First-principles data

Within PBE, U$_4$Si$_3$ (space group C2/m) is found to have a mass density of 13.41 g cm⁻³, an E$_{compound}$ − E$_{competing}$ phases of 16 meV atom⁻¹, a cohesive energy per atom of 5.85 eV per atom and a N(E$_F$) of 1.47 per eV per atom.
Within HSEsol, Be$_5$Ga$_4$B$_6$S$_{20}$ (space group I$\bar{4}$) is found to have a formation enthalpy of -0.78 eV per atom.
Within r2SCAN with independent particles and HSE06's gap, at 589 nm, SrEu2Cl6 (space group P-3m1) (gap: HSE06, wavelength: 589, thickness: 500) is found to have a n at 589 nm (for ħω < direct E$_g$) of 1.73 and a birefringence Δn at 589 nm for a photon energy below the direct gap of 0.002.
LiMo$_2$O$_4$ (space group R3m) was studied in r2SCAN (remark: the magnetic order is undecided), where its site magnetic moment (max.) equals 1.17 Bohr magnetons, its spontaneous magnetization equals 0.00 T, its magnitude of the spin polarization at the Fermi level equals 0.0 % and its magnetic energy difference ΔE = E$_{other}$ − E$_{FM}$ (lowest-energy other order) equals -4 meV per magnetic atom.
Ba4OCl6 (space group P63mc) was studied in r2SCAN+rVV10, where its net magnetization equals 0.00 μB per atom.
B$_{14}$Se$_5$ (space group P1) was studied in r2SCAN+rVV10, where its mass density equals 4.00 g cm⁻³, its E$_{compound}$ − E$_{competing}$ phases equals 103 meV atom⁻¹ and its cohesive energy per atom equals 5.43 eV per atom.
Within r2SCAN+rVV10, CrSCl (chromium sulfide chloride) (space group Imma) is found to have a volume of 19.8 Å3/atom.
EuRhCu$_4$ (space group P$\bar{6}$m2) was studied in r2SCAN, where its site magnetic moment (max.) equals 6.65 Bohr magnetons, its spontaneous magnetization equals 0.85 T, its magnitude of the spin polarization at the Fermi level equals 63 % and its magnetic energy difference ΔE = E$_{other}$ − E$_{FM}$ (lowest-energy other order) equals 5 meV per magnetic atom.
MnCo$_2$ (space group I4/mmm) was studied in r2SCAN, where its N(E$_F$) equals 0.339 per eV per atom.
Within r2SCAN, CrRh (space group Pmma) is found to have a K$_0$ of 177 GPa.
Within r2SCAN+U, BaCoSi2O6 (space group P-421m) (remark: the magnetic order is undecided) is found to have a site magnetic moment (max.) of 2.54 Bohr magnetons, a spontaneous magnetization of 0.00 T and a magnetic energy difference ΔE = E$_{other}$ − E$_{FM}$ (lowest-energy other order) of -0.4 meV per magnetic atom.
Cu3O4 (space group P4/m) was studied in r2SCAN, where its formation enthalpy equals -0.63 eV per atom.